Computed values

Within one-shot HSE06 on r²SCAN+rVV10 orbitals and geometries, an antipolar o-ZrO$_2$ (100) film (Pbca, freestanding, 5 cation layers thick) (indices in the a, b, c = 10.1, 5.3, 5.1 Å setting, adsorbate-free) (remark: not checked against measurements; it may have no barrier to the lower form; only metastable; the k-mesh can miss a band edge) is found to have an electron affinity from the bulk band edge for the surface with the higher vacuum level of 2.94 eV and an EA (bulk band edge, lower-vacuum-level surface) of 2.87 eV. a self-supporting (010)-cut sheet of orthorhombic HfO$_2$ (polar space group Pmn2_1, No. 31) made up of 5 layers of cations (indices in the a, b, c = 3.4, 5.1, 3.8 Å setting, adsorbate-free) was studied in one-shot HSE06 on r²SCAN+rVV10 orbitals and geometries (remark: not checked against measurements; the k-mesh can miss a band edge), where its electron affinity from the bulk band edge for the surface with the higher vacuum level equals 3.14 eV and its EA (bulk band edge, lower-vacuum-level surface) equals 2.48 eV. Within r²SCAN+rVV10, an unsupported (101) nanosheet comprising 5 cationic layers of t-Hf$_{0.5}$Zr$_{0.5}$O$_2$ (P42/nmc) (Miller indices referred to a 3.6 × 3.6 × 5.2 Å cell, alternating Hf and Zr planes, 1 NH$_3$ adsorbed per 45 Å² cell on each surface) (remark: not checked against measurements; it may have no barrier to the lower form; sensitive to the arrangement of H; only metastable; the k-mesh can miss a band edge) is found to have an electron affinity from the bulk band edge for the surface with the higher vacuum level of 1.48 eV and an EA (bulk band edge, lower-vacuum-level surface) of 1.28 eV.